DFT results

Task: estimate the r2SCAN+rVV10 result for an F atom (bonded to Si, and to Al of the surface) of intact adsorbed SiF2 on bare α-Al2O3(0001) (coverage 0.73 per nm²) (remark: partly dissociated, with a bond stretched by over 18%; at best metastable, as a reacted form is lower).
Answer: bond length d(F-Si) 1.89 Å, fluorine–aluminum bond distance to the surface 1.81 Å and z coordinate relative to the highest non-hydrogen atom of the slab without adsorbate 2.1 Å